Computed values

Task: estimate the r2SCAN+rVV10 on rescaled rev-vdW-DF2 geometries result for the C_Si defect 1.9 Å beneath the Co/Si-terminated (110) surface of CoSi2 (remark: the same calculation in rev-vdW-DF2 missed its lab check on pure metals).
Answer: substitution energy (C taken from gaseous CH4 minus 2 H2, Si returned to solid Si) 3.55 eV and segregation energy (from the like site 3.8 Å deep, negative if this site is favored) -0.55 eV

Q: What does r2SCAN meta-GGA give for an O atom (bonded to 1 In, 1 Ga and 1 Zn; 2.96 Å from the defect) at an O vacancy (charge +2; the missing O was bonded to 2 In, 1 Ga and 1 Zn; nearest metals Ga at 2.1 Å, In at 2.3 Å, Zn at 2.5 Å, In at 2.7 Å and Ga at 3.6 Å) in a-InGaZnO (In:Ga:Zn = 1:3:2) (remark: not checked against measurements; a learned potential made the glass; includes a lasting rearrangement of the glass; without the cell's charged background, about 0.2 eV higher per unit of positive charge; with the core hole its sign may differ)?
A: The initial-state O 1s binding-energy shift (relative to its element's mean in the defect-free film) is -0.31 eV and the initial-state O 1s binding-energy shift (relative to the same atom without the defect) is -0.25 eV.

Q: What does PBE0-D3(BJ) give for the gas-phase reaction SnMe3(NiPr2) → SnMe3(NHiPr) + propene (remark: not checked against measurements)?
A: The activation enthalpy at 298 K (one step) is 243.0 kJ/mol and the activation entropy at 298 K and 1 bar (one step) is -12 J/(mol K).

Task: estimate the LC-ωPBE-D3(BJ)/SMD//B3LYP-D4 result for the NH3-assisted hydrolysis of the Si–Si bond in the silicon cluster model Si(SiH3)(OH)2-SiH3 in aqueous solution (3 additional explicit water molecules, 1 M etchant, associative mechanism) (remark: this method missed its lab check; the change with temperature is unreliable).
Answer: log10 of the Eyring rate per bond in s⁻¹ (80 °C, 1 mol/L of etchant) 3.6

Q: What does r2SCAN-D4//ωB97X-D3(BJ) give for the gas-phase dissociative ionization e⁻ + tBuCOOH → (CH3)2CC(O)OH + CH3⁺ + 2 e⁻ (parent molecule: pivalic acid)?
A: The thermochemical threshold energy at 0 K is 13.01 eV.

Q: What does harmonic transition-state theory on r2SCAN+rVV10//rev-vdW-DF2 give for decomposition of adsorbed Ir(CH2CHCH2)(CO) to adsorbed Ir(CH2CHCH2) and adsorbed CO on the Ir(111) surface (remark: the same calculation in rev-vdW-DF2 missed its lab check on barriers)?
A: The log10 of the forward rate constant in s⁻¹ (200 °C) is 10.8, the log10 of the forward rate constant in s⁻¹ (300 °C) is 11.2, the log10 of the forward rate constant in s⁻¹ (400 °C) is 11.4 and the log10 of the backward rate constant in s⁻¹ (300 °C, per site at unit coverages) is 8.9.

Q: What does RPBE at r2SCAN's lattice give for a vacancy of Si next to interstitial H in Si2N2O [Cmc21] (charge -3, C1 symmetry)?
A: The bond length H-O (at the defect) is 1.013 Å and the distance H···N (to the nearest acceptor that the defect's H faces) is 1.81 Å.

Q: What does LAK on r2SCAN geometries give for a Zn atom (neighbours O at 1.92, 1.96, 2.08, 2.08 and 2.19 Å; nearest metal Zn at 2.61 Å; 3.9 Å from the defect) at interstitial H (charge 0; as H on metal; nearest metals In at 1.9 Å, Ga at 2.0 Å, Zn at 2.4 Å, In at 3.5 Å and Zn at 3.6 Å) in amorphous In-Ga-Zn oxide (In:Ga:Zn = 3:1:1) (remark: a learned potential made the glass; the structure isn't a minimum in HSE06; this form is never the stable one in HSE06)?
A: The net s spin on the atom (in its PAW sphere) is -0.005 electrons, the net p spin on the atom (in its PAW sphere) is 0.001 electrons and the net d spin on the atom (in its PAW sphere) is 0.024 electrons.

Task: estimate the HSE06 ΔSCF on r2SCAN+rVV10 geometries result for an F atom (bonded to Si of the surface) of reacted MoF6 (split into F5Mo (on N) and F (on Si)) on a-Si3N4 with 4.3 NH2 sites and 4.3 NH sites per nm² of surface (at a coverage of 0.86/nm²) (remark: its lab check passed, but had no case like this; one small patch, and a learned potential made the glass; the surface is metastable, as it has a lower form; other products may be lower).
Answer: core-level F 1s binding energy (from the vacuum level of the adsorbate-free surface, calibrated to one measured line) 690.19 eV

Task: estimate the optB88-vdW//r2SCAN+rVV10 result for the reaction Hf(NEtMe)4 → Hf(NEtMe)3* + NEtMe* (Hf(NEtMe)4 = tetrakis(ethylmethylamido)hafnium) on a-Ta2O5 with a surface OH coverage of 4.7 per nm² (lateral cell area: 1.27 nm²) (remark: not checked against measurements; one patch of a glass that a learned potential made; other bonds change too; the slab has a lower form).
Answer: reaction energy (from the separated reactants to the adsorbed products, with the surface annealed) -1.96 eV

Q: What does r2SCAN+rVV10 with HSE06 band edges give for the Cu interstitial (Cu_i) in As2Se3 [C2/m] (remark: a lower state may be missing; this method missed its lab check on levels)?
A: The zero phonon line (hole capture at charge -1) is 0.56 eV, the relaxation energy (hole capture at charge -1) is 0.26 eV, the mean phonon energy (hole capture at charge -1) is 14 meV, the lower bound on the Huang Rhys factor (hole capture at charge -1) is 19.2, the classical barrier to nonradiative capture (hole capture at charge -1) is 0.08 eV and the emission width at 300 K (hole capture at charge -1) is 0.28 eV.

Task: estimate the PBE0-D3(BJ)/SMD//B3LYP-D4 result for the aqueous reaction NH3 + Si(OH)3(SiH3) → Si(OH)3(NH2) + SiH4 (undissociated molecules at 1 mol/L in pure water, no explicit solvent) (remark: checked against only a few measurements).
Answer: Gibbs energy of reaction at 25 °C -67.7 kJ/mol

Q: What does r2SCAN+rVV10 with PBEsol's Born charges and ε∞ give for TiO2:Al (rutile, 4 Al_Ti + 2 V_O in 12 f.u.) (lowest arrangement found, stress-free, space group Pmma, the ideal rutile cell's axes a ≤ b, single domain at 0 K and fixed strain) (remark: this method missed its lab check; undoped rutile TiO2 comes out much too soft)?
A: The lowest principal static permittivity is 17.5, the middle principal static permittivity is 23.5 and the highest principal static permittivity is 41.0.

Task: estimate the r2SCAN meta-GGA result for an In atom (bonded to 5 O; to 6 O without the defect; 2.10 Å from the defect) at an O vacancy (charge 0; the missing O was bonded to 2 In and 1 Zn; nearest metals Zn at 1.7 Å, In at 1.9 Å, In at 2.1 Å, In at 3.3 Å and Zn at 3.5 Å) in a-InGaZnO (In:Ga:Zn = 2:1:3) (remark: such values missed their lab check, which had only other elements; a learned potential made the glass; it may ionize in a larger cell).
Answer: quadrupole coupling C_Q of ¹¹⁵In 295 MHz and field-gradient asymmetry η 0.57

Task: estimate the PBE0-D3(BJ)//ωB97X-D3(BJ) result for the gas-phase reaction Hf(N(CH3)2)3Cp + SiH(NH2)3 → HfH(N(CH3)2)2Cp + Si(NH2)3(N(CH3)2) (second reactant: a molecular model of a hydride on nitride; surface modeled: silicon nitride) (remark: not checked against measurements).
Answer: reaction enthalpy at 298 K 16.3 kJ/mol

Q: What does LC-ωPBE-D3(BJ)/SMD//B3LYP-D4 give for the reaction in which H2O2 in water oxidizes the indium–antimony bond of the InSb model cluster In(OH)2(H2O)-SbH2 (multistep oxidation in 1 M etchant with 3 extra explicit solvent waters) (remark: this method missed its lab check; includes the metal's uptake of water; the metal may hold too few waters)?
A: The Gibbs energy of the reactant complex relative to the separated reactants (25 °C) is -4.0 kJ/mol, the Gibbs energy of the first transition state relative to the separated reactants (In-O forms and 2 H transfers, 25 °C) is 21.6 kJ/mol, the Gibbs energy of the intermediate relative to the separated reactants (with the bond whole and a new group other than water on the metal, 25 °C) is -1.7 kJ/mol, the Gibbs energy of the second transition state relative to the separated reactants (Sb-O forms, In-Sb breaks, O-O breaks and H transfer, 25 °C) is 139.9 kJ/mol and the Gibbs energy of the product complex relative to the separated reactants (25 °C) is -295.9 kJ/mol.

Q: What does r2SCAN+rVV10 give for a single Bi atom adsorbed on W(110) (non-reacted adsorption configuration) (remark: this method missed its lab check)?
A: The binding energy against the free atom (positive if bound) is 4.44 eV.

Task: estimate the PBE0-D3(BJ)/SMD//B3LYP-D4 result for the reaction of Si(OH)3(CH(SiH3)2) with H2O in water to yield Si(OH)4 and SiH3(CH2SiH3) (pure water as a continuum only, non-dissociated solutes at 1 mol/L) (remark: checked against only a few measurements).
Answer: Gibbs energy of reaction at 25 °C -86.5 kJ/mol

Q: What does HSE06 on r2SCAN geometries give for an O atom (bonded to 4 In at 2.29 to 2.33 Å) in amorphous In-Ga oxide (In:Ga = 3:1) (defect-free, quenched sample 4) (remark: such values missed their lab check; a learned potential made the glass; the sign means little, as η is near 1)?
A: The quadrupole coupling C_Q of ¹⁷O is 2.69 MHz.

Q: What does r2SCAN meta-GGA give for an O atom (neighbours Zn at 1.95 Å (which has 4 O), In at 2.06 Å (5 O), In at 2.16 Å (5 O), In at 2.64 Å (6 O)) in amorphous In-Ga-Zn oxide (In:Ga:Zn = 2:1:2) (defect-free, quenched sample 4) (remark: not checked against measurements; a learned potential made the glass)?
A: The initial-state O 1s binding-energy shift (relative to its element's mean in the defect-free film) is 0.21 eV.

Task: estimate the RPBE + a Boltzmann size-effect model result for LiRhGa2 [Fm-3m] (averaged over orientations, single crystal with fully diffuse surfaces) (remark: not checked against measurements; its bulk resistivity comes from a calculation that missed its lab check).
Answer: square-wire resistivity at 295 K (5 nm wide) 36.8 μΩ cm, square-wire resistivity at 295 K (10 nm wide) 28.7 μΩ cm, square-wire resistivity at 295 K (20 nm wide) 24.8 μΩ cm and square-wire resistivity at 295 K (50 nm wide) 22.7 μΩ cm

Q: What does transition-state theory on optB88-vdW//r2SCAN+rVV10 (no better than guessing on published processes) give for the initial uptake of MoCl5 after the inhibitor (dimethylamino)dimethyl(octyl)silane (100 Pa; a full layer wherever it stays) on bare W(110) versus amorphous Si3N4 with 4.3 NH2 and 4.3 NH per nm² (10 Pa precursor partial pressure) (remark: r2SCAN+rVV10 missed its lab check on sticking probabilities; first steps on ideal surfaces, not a film's selectivity; one patch of a glass that a learned potential made; the slab has a lower form; this approach missed its lab check on selectivity; uptake on Si3N4 may be too high; uptake on W(110) may be too high)?
A: The log10 of the uptake rate on W(110) over that on Si3N4 (250 °C) is 0.0.

Task: estimate the r2SCAN-D4//PBE0-D3(BJ) result for the gas-phase reaction SeH(NiPr2) → SeH2 + iPrN=CMe2 (remark: not checked against measurements).
Answer: reaction enthalpy at 298 K -16.7 kJ/mol

Q: What does r2SCAN+rVV10 give for a 180° domain wall on the (100) plane of Pca2_1 ZrO2 (with the tetragonal pattern reversed and the polar layers in register, at -3% biaxial strain across the polar axis) (remark: not checked against measurements)?
A: The calculated band gap (of a single domain, on the supercell's k-mesh) is 4.29 eV, the calculated band gap (with the walls, on the supercell's k-mesh) is 4.16 eV, the valence band edge relative to a single domain's is 0.06 eV and the conduction band edge relative to a single domain's is -0.07 eV.